{"formula": "CaFeO2", "sg": "P4/mmm", "xc": "EV93", "net magnetization [μB/atom]": 1.00}
{"formula": "VCoNi₂Si₅(010) surface", "sg": "Imm2, No. 44", "case": "3.8 Å film", "xc": "LDA", "electron affinity χ [eV]": 4.69}
{"formula": "Co₅Pt₆Cu(010) surface", "sg": "Cmmm, No. 65", "case": "11.4 Å film", "xc": "PBEsol", "work function [eV]": 5.27}
{"formula": "Ni2B", "sg": "Fm-3m", "case": "(111) surface, 8.3 Å film", "xc": "PBEsol", "work function [eV]": 4.74}
{"formula": "LaNiIn", "sg": "P31m, No. 157", "case": "Mg substituting for In (MgIn), 1 in 9", "xc": "PBEsol", "substitutional energy [eV]": 0.65}
{"formula": "Hf2RuSi2", "sg": "C2/m", "xc": "optB88-vdW", "N(E) within ~0.4 eV of EF [states/eV per atom]": 0.485}
{"formula": "WSTe", "sg": "F-43m", "xc": "PET-OMAD-S (machine-learned potential)", "average volume per atom [Å³ per atom]": 21.8}
{"formula": "HfSnTe2", "sg": "P4mm", "xc": "r2SCAN", "N(E) within ~0.4 eV of EF [states/eV per atom]": 0.620}
{"formula": "Ti₂InN", "sg": "R3m, No. 160", "case": "neutral H interstitial (Hᵢ), 28-atom cell, from the pure elements", "xc": "r2SCAN+SOC", "defect formation energy [eV]": -0.14}
{"formula": "Pt₆CuSb", "sg": "P4/mmm, No. 123", "case": "Zn substituting for Pt (ZnPt) (next to 4 Cu and 8 Pt), 1 in 24", "xc": "HSE06", "N(E) within ~0.4 eV of EF [states/eV per atom]": 0.442}
{"formula": "Sc₄RuCu₂Ga", "sg": "R-3m, No. 166", "case": "neutral Ga vacancy (VGa), 32-atom cell", "xc": "r2SCAN+SOC", "N(E) within ~0.4 eV of EF [states/eV per atom]": 0.616}
{"formula": "MgPd₇As₂Te₂", "sg": "I4/mmm, No. 139", "case": "neutral antisite Te on the Pd sublattice (TePd) (6-fold site), 24-atom cell, from the pure elements", "xc": "HSE06", "remark": "doubtful: it includes the strain energy of another functional's geometry", "defect formation energy [eV]": 2.07}